CuAu-I ordered In₀.₅Ga₀.₅As, vacancy on the arsenic sublattice neighboring hydrogen at an interstitial site, In/Ga ordered on alternating (001) planes (real alloy mostly random), charge state 0, Cs symmetry
functional: r2SCAN
remark: the structure may be metastable in r2SCAN
bond length r(H–Ga) at the defect centre (64-site cell, one-point Brillouin-zone sampling): 1.573 Å
total magnetic moment (spin contribution): 0 μB

GaP (gallium monophosphide), hydrogen at an interstitial site, charge state -1, C_3v symmetry
functional: RPBE at r2SCAN's lattice
bond length r(H–Ga) at the defect centre (64-site cell, one-point Brillouin-zone sampling): 1.738 Å

GaN (gallium mononitride), sulfur dopant on a nitrogen site neighboring hydrogen at an interstitial site, charge state 0, Cs symmetry
functional: HSE06 at r2SCAN's lattice
minimum H-Ga bond distance at the defect site: 1.621 Å